First-principles data

Task: estimate the r²SCAN-L result for rhodium incorporated on the cobalt sublattice in AlCoLa (space group Pbcm, no. 57) (1 out of 8) (remark: doubtful: it includes the strain energy of another functional's geometry).
Answer: substitution energy E$_{sub}$ -1.36 eV

Q: What does r2SCAN give for tin incorporated on the palladium sublattice (site 1 of 2) in α-Pd$_3$Nb (1 out of 27)?
A: The substitution energy E$_{sub}$ is 0.23 eV.

Q: What does PBEsol give for platinum incorporated on the silver sublattice in GaCd$_2$AgS$_4$ (space group Pmn2$_1$, no. 31) (1 out of 4)?
A: The substitution energy E$_{sub}$ is 1.58 eV.

Q: What does PET-OMat-S+D3(BJ) (machine-learned potential) give for Ca substituting for Na (7-fold site) in Na2PdS2 (space group Cmc21) (1 in 12)?
A: The substitution energy E$_{sub}$ is -1.69 eV.

Task: estimate the r2SCAN result for Au substituting for Cu (site 2 of 2) in Cu3Zn (space group I4/mmm) (1 in 24).
Answer: substitution energy E$_{sub}$ -0.09 eV

Q: What does r2SCAN give for As substituting for Te (site 1 of 7) in W4STe7 (space group P3m1) (1 in 28) (remark: doubtful: it includes the strain energy of another functional's geometry)?
A: The substitution energy E$_{sub}$ is 0.63 eV.

Task: estimate the BEEF-vdW result for antimony incorporated on the selenium sublattice in Ga$_2$Se$_2$Te (space group I4$_1$md, no. 109) (1 out of 12) (remark: doubtful: it includes the strain energy of another functional's geometry).
Answer: substitution energy E$_{sub}$ 1.67 eV

Task: estimate the PET-OMat-S (machine-learned potential) result for hafnium incorporated on the vanadium sublattice in MoNbV$_2$S$_8$ (space group Imm2, no. 44) (1 out of 4) (remark: doubtful: it includes the strain energy of another functional's geometry).
Answer: substitution energy E$_{sub}$ -0.92 eV